IrSn2 (Fm-3m); OFR2; formation energy from the elements: -0.31 eV atom⁻¹
cubic Ni3Ti5 (Im-3m); PET-OMat-S (machine-learned potential); formation energy from the elements: -0.25 eV atom⁻¹
orthorhombic GeLa2O7Ti (Cmc21); MACE-MPA-0 (machine-learned potential); formation energy from the elements: -3.09 eV atom⁻¹
cubic NbRh7 (Fm-3m); AM05; formation energy from the elements: -0.24 eV atom⁻¹
orthorhombic CoIr2MoSi3Ta2 (Amm2); MACE-MPA-0 (machine-learned potential); formation energy from the elements: -0.64 eV atom⁻¹
monoclinic Cd2Hg2MgTe5 (Cm); WC (remark: doubtful: it includes the strain energy of another functional's geometry); formation energy from the elements: -0.34 eV atom⁻¹
tetragonal HgS (P42/mnm); AM05; formation energy from the elements: -0.26 eV atom⁻¹; vs measured: HgS (cinnabar, P3121): formation enthalpy = -13.9 kcal/mol, or -0.301 eV/atom (298 K)
orthorhombic AgRh5 (Cmmm); r2SCAN meta-GGA; formation energy from the elements: 0.19 eV atom⁻¹
orthorhombic In2Ir2MgNiZr3 (Amm2); DFT (PBEsol); formation energy from the elements: -0.58 eV atom⁻¹
tetragonal Nb3Ta5 (P4/mmm); DFT (PBEsol); formation energy from the elements: 0.00 eV atom⁻¹
rhombohedral Au3Pt4 (R3); DFT-LDA (remark: doubtful: it includes the strain energy of another functional's geometry); formation energy from the elements: 0.08 eV atom⁻¹
Ta6Pd7 (R-3m); PET-OMat-S (machine-learned potential); formation energy from the elements: -0.19 eV atom⁻¹